First-principles data

InS (Pnnm), P on S's site
functional: the study of a defect (r²SCAN, against HSE06's band edges)
energy of formation of the defect with the Fermi energy at the gap centre, in the growth limit that favours it: 1.11 eV

Ga4TiO8 (C2/m, monoclinic), chlorine at an interstitial site (Cl_{i})
functional: the study of a defect (r²SCAN, against HSE06's band edges)
energy of formation of the defect with the Fermi energy at the gap centre, in the growth limit that favours it: 3.03 eV
mid-gap formation enthalpy ΔH_f of the Cl interstitial (Δμ_Cl = 0 relative to the element): 1.83 eV

sinoite (Si2ON2), zinc at an interstitial site (Zn_{i})
functional: the study of a defect (r²SCAN, against HSE06's band edges)
energy of formation of the defect with the Fermi energy at the gap centre, in the growth limit that favours it: 3.45 eV
ΔE_f of the interstitial (E_F at mid-gap, μ of the pure element): 3.45 eV

hexagonal SrAl2O4 (P63, hexagonal), lithium at an interstitial site (Li_{i})
functional: the study of a defect (r²SCAN, against HSE06's band edges)
energy of formation of the defect with the Fermi energy at the gap centre, in the growth limit that favours it: -1.41 eV
ΔE_f of the interstitial (E_F at mid-gap, μ of the pure element): -2.06 eV

Zn2SiO4-IV, oxygen self-interstitial (O_{i})
functional: the study of a defect (r²SCAN, against HSE06's band edges)
energy of formation of the defect with the Fermi energy at the gap centre, in the growth limit that favours it: 2.95 eV
ΔE_f of the interstitial (E_F at mid-gap, μ of the pure element): 1.85 eV

MgCdGe2P4 (I-4, tetragonal), nitrogen incorporated on the phosphorus sublattice (N_{P})
functional: the study of a defect (r²SCAN, against HSE06's band edges)
energy of formation of the defect with the Fermi energy at the gap centre, in the growth limit that favours it: 1.87 eV
defect formation energy at mid-gap on the lowest-energy site under the most favorable growth conditions: 1.87 eV

Sc2O3 (R-3c, rhombohedral), zinc incorporated on the scandium sublattice (Zn_{Sc})
functional: the study of a defect (r²SCAN, against HSE06's band edges, with one trapped carrier's self-interaction removed)
energy of formation of the defect with the Fermi energy at the gap centre, in the growth limit that favours it: 0.13 eV

ordered Cd0.5Zn0.5Te (I-42d, tetragonal), sodium incorporated on the zinc sublattice (Na_{Zn})
functional: the study of a defect (r²SCAN+rVV10, against HSE06's band edges)
energy of formation of the defect with the Fermi energy at the gap centre, in the growth limit that favours it: 0.58 eV

Bi2GeS4 (R-3m), interstitial Mg
functional: the study of a defect (r²SCAN+rVV10, against HSE06's band edges)
energy of formation of the defect with the Fermi energy at the gap centre, in the growth limit that favours it: 0.33 eV
ΔE_f of the interstitial (E_F at mid-gap, μ of the pure element): -2.60 eV

orthorhombic Y2TiO5, beryllium at an interstitial site (Be_{i})
functional: the study of a defect (r²SCAN, against HSE06's band edges, with one trapped carrier's self-interaction removed)
energy of formation of the defect with the Fermi energy at the gap centre, in the growth limit that favours it: -1.33 eV
ΔE_f of the interstitial (E_F at mid-gap, μ of the pure element): -2.31 eV

ordered Mg0.8Zn0.2Se (R3m, rhombohedral), silicon incorporated on the selenium sublattice (Si_{Se})
functional: the study of a defect (r²SCAN+rVV10, against HSE06's band edges)
energy of formation of the defect with the Fermi energy at the gap centre, in the growth limit that favours it: 3.46 eV

As2Se2S (C2/m), interstitial H
functional: the study of a defect (r²SCAN+rVV10, against HSE06's band edges)
energy of formation of the defect with the Fermi energy at the gap centre, in the growth limit that favours it: 1.15 eV

C6N4S2Cl2 (P21/c), P on S's site
functional: the study of a defect (r²SCAN+rVV10, against HSE06's band edges)
energy of formation of the defect with the Fermi energy at the gap centre, in the growth limit that favours it: 3.12 eV

ordered Ge0.125Si0.875 (P-43m, cubic), cobalt at an interstitial site (Co_{i})
functional: the study of a defect (r²SCAN, against HSE06's band edges)
energy of formation of the defect with the Fermi energy at the gap centre, in the growth limit that favours it: 2.50 eV
ΔE_f of the interstitial (E_F at mid-gap, μ of the pure element): 1.29 eV

Ag3Cu3P2S8 (P1, triclinic), niobium incorporated on the silver sublattice (Nb_{Ag})
functional: the study of a defect (r²SCAN, against HSE06's band edges)
energy of formation of the defect with the Fermi energy at the gap centre, in the growth limit that favours it: 3.61 eV

Zn2SnSiAs4 (I-4), Ga on Zn's site
functional: the study of a defect (r²SCAN, against HSE06's band edges)
energy of formation of the defect with the Fermi energy at the gap centre, in the growth limit that favours it: 0.23 eV

Mg2ZnS3 (Cc, monoclinic), carbon incorporated on the sulfur sublattice (C_{S})
functional: the study of a defect (r²SCAN, against HSE06's band edges)
energy of formation of the defect with the Fermi energy at the gap centre, in the growth limit that favours it: 4.40 eV

Mg7Al22O40 (Cm, monoclinic), sodium at an interstitial site (Na_{i})
functional: the study of a defect (r²SCAN, against HSE06's band edges)
energy of formation of the defect with the Fermi energy at the gap centre, in the growth limit that favours it: -1.27 eV
mid-gap formation enthalpy ΔH_f of the Na interstitial (Δμ_Na = 0 relative to the element): -1.50 eV

β-MgMoO4, antisite magnesium on the oxygen sublattice (Mg_{O})
functional: the study of a defect (r²SCAN, against HSE06's band edges, with one trapped carrier's self-interaction removed)
energy of formation of the defect with the Fermi energy at the gap centre, in the growth limit that favours it: 2.75 eV

ZnAlPSe (R3m, rhombohedral), arsenic incorporated on the selenium sublattice (As_{Se})
functional: the study of a defect (r²SCAN, against HSE06's band edges, with one trapped carrier's self-interaction removed)
energy of formation of the defect with the Fermi energy at the gap centre, in the growth limit that favours it: 0.20 eV

6H-SiC, nitrogen incorporated on the silicon sublattice (N_{Si})
functional: the study of a defect (r²SCAN, against HSE06's band edges)
energy of formation of the defect with the Fermi energy at the gap centre, in the growth limit that favours it: 7.02 eV

Ba5Ge2N6 (C2/c), As on Ge's site
functional: the study of a defect (r²SCAN, against HSE06's band edges)
energy of formation of the defect with the Fermi energy at the gap centre, in the growth limit that favours it: 1.49 eV
defect formation energy at mid-gap on the lowest-energy site under the most favorable growth conditions: 1.49 eV

rock-salt ZnO (Fm-3m, cubic), gallium at an interstitial site (Ga_{i})
functional: the study of a defect (r²SCAN, against HSE06's band edges)
energy of formation of the defect with the Fermi energy at the gap centre, in the growth limit that favours it: 2.22 eV
ΔE_f of the interstitial (E_F at mid-gap, μ of the pure element): 1.31 eV

SrCaMgP2 (Cmc21, orthorhombic), iron at an interstitial site (Fe_{i})
functional: the study of a defect (r²SCAN+rVV10, against HSE06's band edges)
energy of formation of the defect with the Fermi energy at the gap centre, in the growth limit that favours it: 1.75 eV
ΔE_f of the interstitial (E_F at mid-gap, μ of the pure element): 1.75 eV